* 4H-silicon carbide, initialized in form 1 of P63mc: GFN1-xTB (tight binding) ΔE relative to the ZB phase 21.27 meV atom⁻¹
* NaCl-type cadmium sulfide, geometry optimized from Pmmn: LDA (VWN) (remark: doubtful: it includes the strain energy of another functional's geometry) ΔE relative to the ZB phase 70.01 meV atom⁻¹
* InSb (indium antimonide) [P6$_3$/mmc, hexagonal]: SCAN (remark: doubtful: it includes the strain energy of another functional's geometry) ΔE relative to the ZB phase 176.9 meV atom⁻¹
* AlSb (aluminum antimonide) [Cmcm, orthorhombic]: DFT-PBE (remark: doubtful: it includes the strain energy of another functional's geometry) ΔE relative to the ZB phase 227.8 meV atom⁻¹
* wurtzite GaP [P63mc]: DFT-PBE ΔE relative to the ZB phase 9.61 meV atom⁻¹
* ZnO (zinc oxide) [P6$_3$/mmc, hexagonal]: PET-MAD-S 1.6+D3(BJ) (machine-learned potential) ΔE relative to the ZB phase 295.6 meV atom⁻¹
* wurtzite ZnSe [P63mc]: rSCAN (remark: doubtful: it includes the strain energy of another functional's geometry) ΔE relative to the ZB phase 4.88 meV atom⁻¹
* 2H-aluminum phosphide: SevenNet-l3i5 (machine-learned potential) ΔE relative to the ZB phase 7.90 meV atom⁻¹
* AlN (aluminum nitride) [P$\bar{6}$m2, hexagonal]: DFT-PBE ΔE relative to the ZB phase 793.4 meV atom⁻¹
* wurtzite boron arsenide [P6$_3$mc, hexagonal]: GFN1-xTB (tight binding) ΔE relative to the ZB phase 17.00 meV atom⁻¹